{"formula": "(111) face of bare platinum", "case": "ordered monolayer of the phosphonic acid C18H39O3P (R-PO(OH)2 → RPO3* + H2, R = octadecyl), 3.75 molecules/nm², 1 per cell", "xc": "BEEF-vdW on rev-vdW-DF2 geometries", "remark": "this kind of calculation missed its lab check; such changes were mostly too negative", "ΔΦ [eV]": -1.21}
{"formula": "(111) face of bare rhodium", "case": "ordered monolayer of the thiol C11H22S (R-SH → RS* + ½ H2, R = undec-10-enyl), 4.6 molecules/nm², 2 per cell", "xc": "optB88-vdW on rev-vdW-DF2 geometries", "remark": "this kind of calculation missed its lab check; such changes were mostly too negative; noisy by about 0.05 eV", "ΔΦ [eV]": -1.38}
{"formula": "bare Ti(0001)", "case": "ordered monolayer of the thiol C10H5F17S (R-SH → RS* + ½ H2, R = 1H,1H,2H,2H-perfluorodecyl), 3.37 molecules per nm², 1 per cell", "xc": "BEEF-vdW on rev-vdW-DF2 geometries", "remark": "this kind of calculation missed its lab check; r2SCAN+rVV10's magnetism here may be an artefact; such changes were mostly too negative; without spin, though the layer may be magnetic", "ΔΦ [eV]": -1.35}
{"formula": "bare ZnO(10-10) in the wurtzite structure", "case": "ordered monolayer of the thiol C6HF5S (R-SH → RS* + H*, R = pentafluorophenyl, H* on a surface anion), 3.98 molecules/nm², 2 per cell", "xc": "BEEF-vdW on rev-vdW-DF2 geometries", "remark": "this kind of calculation missed its lab check; such changes were mostly too negative", "work function shift ΔΦ on coating (vacuum-level step, excluding band bending) [eV]": 1.03}